DFT results

According to PBEsol on HSE06 geometries, La on Hf's site next to Si on Hf's site in HfO2 in Pca21 (charge 0, spin 1/2, about C1 symmetry, nucleus: O with 1 O at 2.09 Å and 3 Hf at 2.14 to 2.23 Å, with the most spin) (remark: a lower, rearranged state exists; the electron may be partly the host's own) has a ¹⁷O A<sub>iso</sub> of -47.7 MHz, an anisotropic part b of the ¹⁷O hyperfine interaction (A∥ = a<sub>iso</sub> + 2b) of -81.1 MHz, a ¹⁷O quadrupole coupling constant of -7.89 MHz and a net unpaired spin inside the atomic Voronoi polyhedron of 0.519 electrons.